First-principles data

Formula, Symmetry, Case, measured, Theory, Remark, Result
TaNbC2, "P-6m2, hexagonal", under 3 GPa pressure, -, RPBE, -, N(E_F) 0.372 states/eV per atom; average Fermi velocity 5.324 10⁵ m/s
LiLa3In4, "I4mm, tetragonal", -, -, WC, -, N(E_F) 0.850 states/eV per atom
Au7Ag, Pmmm, +0.75% uniaxial strain along [001], -, PW91, -, N(E_F) 0.294 states/eV per atom
TiSnS2Se2, -, sheet, -, PBE, -, N(E_F) 0.217 states/eV per atom
copper(II) oxide (CuO), "P63mc, hexagonal", -, -, PBEsol, -, N(E_F) 1.142 states/eV per atom; average Fermi velocity 2.417 10⁵ m/s
rock-salt ZrN, Fm-3m, +3% uniaxial strain along [001], -, PBEsol, -, "N(E_F) 0.338 states/eV per atom; average Fermi velocity 9.954 10⁵ m/s; energy difference ΔE with respect to the unstrained lattice 15.68 meV atom⁻¹; σ (uniaxial, tension positive) 13.87 GPa"
TaWGe2Si2, "Cm, monoclinic", -, -, PBE, -, N(E_F) 0.256 states/eV per atom
ScTi4AlN2, P-6m2, -, -, PBEsol, -, N(E_F) 0.743 states/eV per atom
Mo, Im-3m, -, -, PBEsol, -, N(E_F) 0.585 states/eV per atom; average Fermi velocity 8.199 10⁵ m/s
nickel (Ni), -, -, "shear modulus 77 GPa (annealed), Young's modulus 214 GPa (fcc), C11 250 GPa (rounded values)", PBEsol, -, N(E_F) 1.616 states/eV per atom; average Fermi velocity 3.056 10⁵ m/s; spin polarization near E_F -79.60 %; shear modulus (VRH average) 111.6 GPa; VRH Young's modulus 288.6 GPa; c11 325.2 GPa
simple cubic bismuth, -, -, "Bi (R-3m): shear modulus 12 GPa (cast), Young's modulus 31.38 GPa", TPSS, -, N(E_F) 0.567 states/eV per atom; average Fermi velocity 16.81 10⁵ m/s; shear modulus (VRH average) 16.86 GPa; VRH Young's modulus 45.46 GPa; c11 132.4 GPa; c12 8.73 GPa
PbCdO2, "P4/mmm, tetragonal", -, -, rVV10, -, N(E_F) 0.096 states/eV per atom
TaSiC2, "P63mc, hexagonal", -, -, PW91, -, N(E_F) 0.371 states/eV per atom
NbMnCoIn, "F-43m, cubic", lattice parameters set to NbMnCoAl values, -, r2SCAN, -, N(E_F) 0.048 states/eV per atom
TiWAl, "P-6m2, hexagonal", -, -, PBEsol, -, N(E_F) 0.456 states/eV per atom; average Fermi velocity 5.019 10⁵ m/s
LaVSe4, P-6m2, -, -, LDA, doubtful, N(E_F) 0.781 states/eV per atom